Calculated properties

pristine RuAl(110), Cl atom (in Cl2Sn; bonded to Sn, and to Ru of the surface) of reacted SnCl4 (split into Cl2Sn (on Ru) and 2 × Cl (on Al and Ru)), at a coverage of 1.00/nm²
functional: r2SCAN on r2SCAN+rVV10 geometries
remark: other products may be lower
Bader charge on Cl in the ground state: -0.56 e
Cl Bader charge (core-hole state, incl. hole charge): -0.03 e
increase in the adsorbate's Bader electron population with the core hole (an overestimate of the charge transfer): 0.67

reduced-density amorphous InGaZnO₄ (ρ = 5.24 g cm⁻³), O atom (bonded to 2 In and 2 Zn at 1.91 to 2.22 Å), melt-quench model no. 4, without defects
functional: HSE06 on r2SCAN geometries
remark: such values missed their lab check; a learned potential made the glass
¹⁷O quadrupole coupling constant (C_Q): 2.93 MHz

gas-phase decomposition of the C₂H₅⁻ anion to CH₂⁻ and neutral CH₃, parent molecule: ethyl radical
functional: ωB97M-V//ωB97X-D3(BJ)
remark: not checked against measurements; more diffuse functions might bind the anion more; the ion is at best metastable
reaction energy for dissociation at 0 K: 3.38 eV

a-In–Ga–Zn–O with cation ratio In:Ga:Zn = 4:2:3, O vacancy (charge +1; the missing O was bonded to 1 In, 1 Ga and 1 Zn; nearest metals Ga at 1.9 Å, Zn at 2.3 Å, In at 2.6 Å, Zn at 3.0 Å and In at 3.5 Å)
functional: r²SCAN
remark: not checked against measurements; a learned potential made the glass; it may ionize in a larger cell; this form is never the stable one in HSE06
standard deviation σ of the entire In, Ga and H hyperfine pattern in ESR: 113.9 mT
residual In, Ga and H hyperfine-induced ESR width without the dominant nucleus (SD of the full spectrum about its centre): 20.2 mT
spin-density participation ratio normalised to a cell of about 170 atoms: 0.027

bare TiN(100), reaction Hf(NEtMe)4 → C12H31HfN4* + H* (by C-H scission, with the H going to the surface's N; Hf(NEtMe)4 = tetrakis(ethylmethylamido)hafnium), 1.16 nm² cell
functional: r2SCAN+rVV10
remark: crowded by its periodic images
q_B(reacting Ti, TS) from Bader charge analysis: 1.81 e
q_B(reacting N, TS) from Bader charge analysis: -1.71 e
q_B(reacting C, TS) from Bader charge analysis: -0.07 e
q_B(reacting H, TS) from Bader charge analysis: 0.35 e

bare Cu(111) as against amorphous HfO₂ with 6.7 × 10¹⁴ OH/cm², initial uptake of (cyclopentadienyl)tris(dimethylamido)hafnium after the inhibitor 2,2,6,6-tetramethyl-3,5-heptanedione (enol) (100 Pa; a layer with a one-molecule gap in each cell wherever it stays), precursor gas at 10 Pa
functional: transition-state theory on rev-vdW-DF2//r2SCAN+rVV10 (no better than guessing on published processes)
remark: this method missed its lab check on sticking probabilities; first steps on ideal surfaces, not a film's selectivity; one patch of a glass that a learned potential made; this approach missed its lab check on selectivity; uptake on Cu(111) may be too high
log10(R_Cu(111)/R_HfO₂) for uptake at 150 °C: 0.9

gaseous Ta(OMe)2, name: dimethoxotantalum
functional: PBE0-D3(BJ)//ωB97X-D3(BJ)
remark: not checked against measurements; a ground state's spin is unsure
first vertical ionization energy: 6.60 eV
ionization energy (adiabatic): 6.39 eV
electron affinity at the fixed neutral geometry: 0.34 eV
AEA: 0.42 eV
vertical electron detachment energy of the anion: 0.43 eV

the gas-phase dissociation Mo(NtBu)2H⁻ → Mo(NtBu)2⁻ + H
functional: ωB97M-V//ωB97X-D3(BJ)
remark: not checked against measurements; a ground state's spin is unsure
reaction energy for dissociation at 0 K: 3.14 eV

gas-phase reaction C6H5NH2 + Si(OH)(OSiH3)3 → H2O + Si(OSiH3)3(NHC6H5), second reactant: a molecular model of a lone silanol; surface modeled: silica
functional: PBE0-D3(BJ)//ωB97X-D3(BJ)
remark: not checked against measurements
Δ_rH(298 K): 31.0 kJ/mol

zinc-blende SiGe in F-43m, vacancy of Si next to interstitial F, an ordered alloy, net spin 1 μB at charge 0 and 2 μB at charge -1
functional: HISS
remark: the same atoms are lower as another defect; the spin is unsure; other motions may carry the capture; such barriers missed their lab check, and real ones can be far lower
Marcus barrier for conduction-band electron capture by the 0 charge state: 0.09 eV

indium-doped wurtzite Al₀.₈₃Sc₀.₁₇N (2.08% of cation sites), fully relaxed, single Al₃₉Sc₈InN₄₈ SQS
functional: r2SCAN+rVV10
remark: this method missed its lab check
electromechanical coupling coefficient k_t²: 11.4 %

gas-phase dissociation InH2(iPr) → InH2 + iPr
functional: CCSD(T)//ωB97X-D3(BJ)
remark: not checked against measurements
D_0: 2.36 eV